Computed values

1. tetragonal MgF2, Cl incorporated on the F sublattice: HSE06 (remark: the carriers may be the host's own; a charge may not be stable; the host's gap may be too narrow) E(+2/+1) - E_VBM 1.06 eV, E_CBM - E(+2/+1) 8.41 eV
2. two-atom system of uncharged Sc and Ir in free space, lowest state found, E(AB) − E(A) − E(B): scalar-relativistic LDA (remark: not checked against measurements) interatomic potential at 0.3 Å 9109.6 eV, interatomic potential at 0.35 Å 6095.5 eV, interatomic potential at 0.4 Å 4179.1 eV, interatomic potential at 0.45 Å 2931.5 eV, interatomic potential at 0.5 Å 2110.2 eV, interatomic potential at 0.6 Å 1162.8 eV
3. monoclinic InGaZnO4 in No. 10, complex of Si incorporated on the Ga sublattice and Al incorporated on the Ga sublattice, Ga and Zn ordered in rows, charge +1, C1 but nearly Cs symmetry, local vibrational mode: the 3rd highest of 6: PBEsol at r²SCAN's lattice (remark: its lab check passed, but had no case like this) harmonic frequency 778 cm^-1
4. unsupported (110) nanosheet comprising 3 cationic layers of orthorhombic Pbcn-HfO2, Miller indices referred to a 4.9 × 5.7 × 5.2 Å cell, clean surface: HSE06 on r²SCAN+rVV10 geometries (remark: not checked against measurements) specific surface energy (mean of both faces) 1.46 J m-2, total energy relative to the bulk m-phase (P21/c) 658.7 meV per cation, bulk energy difference ΔE, parent phase minus monoclinic (P21/c) phase 65.5 meV per cation, magnitude of the vacuum-level offset between the two faces 0.00 eV